Calculated properties

Ge₂Bi₂Se₅, two-dimensional (2D) nanosheet, biaxial in-plane strain ε = -0.5% by GW (G₀W₀@PBEsol) -> calculated smallest direct gap 1.003 eV
TiIn2AlO6 in R3 by CHGNet 0.3.0 (machine-learned potential) -> bulk modulus 140 GPa
hematite (Fe₂O₃) by HLE17 -> net magnetic moment 2.00 μB per atom [lab value: saturation moment per atom 0.002 μB (α (hematite), in a saturating field, along perpendicular to [111], weak ferromagnetic moment of canted antiferromagnet)]
HfZr3O8 in C222, on the lattice of HfTi3O8 by DFT-PBEsol -> mean electron effective mass 0.49 electron masses
Nb₂Se in P4/nmm, -2% isotropic strain within the (001) plane by r2SCAN+D3(BJ) -> calculated band gap 0.00 eV
V₂Cr₃Fe in R3̄m by PBEsol+DMFT -> largest lasting moment of a d shell in the paramagnet 0.445 μB, largest instantaneous moment of a d shell 1.937 μB, mass enhancement of the quasiparticles 1.382
CuGaSiTe₄ in I4̄, at the lattice parameters of CuInSiTe₄ by DFT-HSE06 -> calculated smallest direct gap 1.877 eV, shear modulus (Hill average) 18.14 GPa, Young's modulus (Hill average) 44.21 GPa, elastic constant C11 45.23 GPa, elastic constant C12 13.15 GPa, elastic constant C13 19.99 GPa
Mo₅Cr₃ in P4/mmm by DFT-PBEsol -> calculated band gap 0.00 eV
V₉Ir in C2/m by PET-OMat-S (machine-learned potential) -> formation energy -0.23 eV per atom
NbAl3CN3 in P3m1 by DFT-r2SCAN -> volume 9.4 Å³ per atom
Sc₄SnTe₃ in Pm3̄m by DFT-r2SCAN -> bulk modulus 68 GPa
Sc₃InGaN₅ in Imm2 by DFT-r2SCAN -> mean electron effective mass 0.36 electron masses
Cd₂SeTe in P4̄m2 by r2SCAN+SOC -> mean electron effective mass 0.08 electron masses
Ti4GaC3 in P63/mmc, +2% biaxial strain in the (0001) plane by BEEF-vdW -> calculated band gap 0.00 eV
Cd₈Se₅STe₂ in F222 by DFT-r2SCAN -> density 6.819 g/cm³, mean distance to the nearest neighbour 2.816 Å, lattice constant a 8.172 Å, lattice constant b 11.52 Å, lattice constant c 16.36 Å, mean distance from the Cd site to its 6 nearest neighbours 2.889 Å
CdHg₃S₄ in P4̄3m by BLYP -> bulk modulus 42 GPa
Hg3RbNa2BiAs in P3m1 by DFT-r2SCAN -> volume 31.0 Å³ per atom
InGa₂Al₂P₅ in I4̄m2, -4.5% isotropic strain within the (001) plane by DFT-HSE06 -> calculated smallest direct gap 2.196 eV
CaYSe₂ in P4/mmm by DFT-PBEsol -> density 5.003 g/cm³, mean distance to the nearest neighbour 2.874 Å, lattice constant a 4.071 Å, lattice constant c 5.748 Å, shortest distance from Y to another atom 2.874 Å
RbBeAs in P6₃/mmc by DFT-PBEsol -> formation energy -0.34 eV per atom
TiNbPtSi3 in Amm2 by PET-OMat-S (machine-learned potential) -> shear modulus (Hill average) 52.26 GPa, Young's modulus (Hill average) 139.5 GPa, Poisson's ratio (Hill average) 0.334, longitudinal speed of sound in a polycrystal 5.351 km/s, transverse speed of sound in a polycrystal 2.669 km/s, elastic Debye temperature 354.9 K
Nb2Ti2BiSb in I4mm, on the lattice of Zr2Ti2BiSb by DFT-PBEsol -> calculated band gap 0.00 eV
Ag₂PtI₃Br in Amm2 by SCAN -> formation energy -0.25 eV per atom
In₄N₂AsSb in Pmm2 by M06-SX -> calculated band gap 0.00 eV